Ti3V3C2N4 (C2/m) | GFN1-xTB (tight binding) | lowest Γ-point phonon frequency excluding acoustic modes (imaginary reported as negative) 117.1 cm^-1
PtPd₂IrSi₄ (Pm, monoclinic) | LDA | V/N 14.2 A^3/atom
CaB₂PtO₆ (R3̄, rhombohedral), biaxial ε_∥ = +1.5%, (101̄0) plane | PW91 | computed E_g 2.10 eV
ordered Sb₀.₅As₁.₅In (P6̄m2, hexagonal) | PET-OMAD-S (machine-learned potential) | V/N 23.4 A^3/atom
ZrTa5CN5 (P3m1) | PET-MAD-S 1.6 (machine-learned potential) | compression modulus 258 GPa
hexagonal Ni₂In | LDA (remark: doubtful) | D(E) averaged from about 0.2 eV below to about 0.2 eV above E_F 0.602 states/eV per atom
AgInCl₄ (C2/m, monoclinic) | PET-OMAD-S+D3(BJ) (machine-learned potential) (remark: without LO-TO splitting) | ω_max(Γ) 295 cm^-1
Hg4S3Se (R-3m), at 1.5 GPa | PW91 | D(E) averaged from about 0.2 eV below to about 0.2 eV above E_F 0.382 states/eV per atom
Au₂P₃ (C2/m, monoclinic), uniaxial [001] strain of +3% | PET-OMat-S (machine-learned potential) | elastic strain energy 3.370 meV atom⁻¹ | longitudinal stress in uniaxial tension (+) or compression (−) 1.801 GPa
Hf2GeSiO8 (I-4), at 6 GPa | PBEsol | lattice parameter along the a axis 4.748 Å | unit-cell parameter c 10.30 Å | ρ_calc 8.378 g/cc | mean nearest-neighbour distance 1.777 Å | shortest center-to-vertex distance in the Hf coordination polyhedron 2.079 Å | distance from hafnium to the furthest atom in its first coordination sphere 2.249 Å
WMo₂ReSe₈ (P6̄m2, hexagonal), biaxial ε_∥ = +2%, (0001) plane | PBE+D3(BJ) | net magnetization 0.04 μB/atom
PtPd2NiSi4 (Pm), +1.6% biaxial strain in the (100) plane | PBE | distance from platinum to the furthest atom in its first coordination sphere 2.967 Å | out-of-plane strain normal to (100) -1.187 %